* α-cristobalite SiO2(101) with 4.9 single silanols per nm², band of the C-H stretch of CH3 bonded to N (one mode per cell) at the reacting site after the step Hf-O-H* + SiH(NMe2)3 → Hf-O-SiH(NMe2)2* + HNMe2 (earlier: HfCl4 binds at O-H and loses Cl as HCl, then H2O replaces the grafted group's Cl with OH, releasing HCl (three times)), 1.6 nm² cell: r2SCAN+rVV10 (remark: the product may have lower forms) average length of the stretching bonds 1.096 Å, axial component of the bond's Cartesian interatomic force constant 29.0 eV/Å²